First-principles data

Sm5Ir3 (P4/ncc, tetragonal), (321) face; r²SCAN; surface energy per unit area: 1.13 J/m^2
In3PTe3 (Pmn21, orthorhombic), (100) face; r²SCAN; surface energy per unit area: 0.37 J/m^2
LiGdS2 (R-3m, rhombohedral), (0001) face; r²SCAN (remark: may be polar); surface energy per unit area: 1.21 J/m^2
SiTe (P-3m1, trigonal), (0001) face; r2SCAN+rVV10; surface energy per unit area: 0.15 J/m^2
Ni7PdSi8 (P-1, triclinic), (01-1) face, ISPIN = 1; GGA-PBEsol; surface energy per unit area: 1.94 J/m^2
Lu2IrGa8 (P4/mmm, tetragonal), (101) face; r²SCAN; surface energy per unit area: 1.18 J/m^2
Y12Cu5In (Immm, orthorhombic), (110) face; GGA-PBEsol; surface energy per unit area: 1.19 J/m^2
Cd2InBi5 (C2/m, monoclinic), (110) face; RPBE; surface energy per unit area: 0.04 J/m^2
Ti6Ge5 (Ibam, orthorhombic), (010) face; GGA-PBEsol; surface energy per unit area: 1.73 J/m^2
olivine-type Mg2SiS4 (Pnma), (100) surface; r²SCAN; surface energy per unit area: 0.46 J/m^2
Ti6GaSb (Amm2), (100) surface; r²SCAN; surface energy per unit area: 1.66 J/m^2
Ruddlesden-Popper Ca4Ti3O10, (100) face; r²SCAN; surface energy per unit area: 1.04 J/m^2
GdPd5 (Cmmm, orthorhombic), (001) face; r²SCAN; surface energy per unit area: 1.56 J/m^2
CNSOF5 (P-1), (-111) surface; r2SCAN+rVV10; surface energy per unit area: 0.13 J/m^2
K3BaPt8 (R3m, rhombohedral), (01-12) face; r²SCAN; surface energy per unit area: 0.94 J/m^2
ordered MgTe0.25Se0.5S0.25 (Pmn21, orthorhombic), (010) face; r²SCAN; surface energy per unit area: 0.46 J/m^2